Calculated properties

At the r2SCAN level, La3Mg7Ir4 in C2/m shows an E_f of -0.50 eV/atom.
At the r²SCAN+rVV10 level, the (40-1) surface of Nb4 Pd1 Ru2 Te12 in C2/m, monoclinic shows a work function Φ of 5.05 eV.
According to r2SCAN, Fe14 In1 Si1 in P4/mmm, tetragonal has a calculated band gap of 0.00 eV.
According to r²SCAN+rVV10, Cu2 Te2 Y7 in Imm2, orthorhombic has an E_f of -0.68 eV/atom.
At the GW (G0W0@r²SCAN) level, luzonite Ga0.75Al0.25As (start: r²SCAN) shows a calculated band gap of 1.82 eV. When Ga0.75Al0.25As (alloy, F-43m) is measured, the band gap is 1.81 eV (film, 300 K, direct, reflectivity).
According to r²SCAN+rVV10, As3 O2 S3 in I4/mmm, tetragonal has a mean atomic volume of 16.0 A^3/atom.
At the r2SCAN level, Ga1 Na1 O4 Si1 in P63, hexagonal shows an ε∞ (r2SCAN) of 2.57.
At the a learned potential, on a structure that it relaxed and DFT didn't level, α-tantalum hemicarbide (partner: Ag(111)) shows a work of adhesion to Ag(111) from a machine-learning potential (structure relaxed with the potential, not with DFT) of 3.32 J/m^2.